Computed values

We ran r²SCAN+rVV10 on a surface F atom (bonded to Hf; 0.5 Å below the adsorbate-free surface's top heavy atom) beside intact adsorbed ZnEt2 on F-terminated m-HfO₂(1̄11) (18.3 F nm⁻²) (coverage 0.76 × 10¹⁴ cm⁻²) (remark: the surface is metastable, as it has a lower form; a bond of the surface opens) and found that its F-Hf bond distance is 1.91 Å.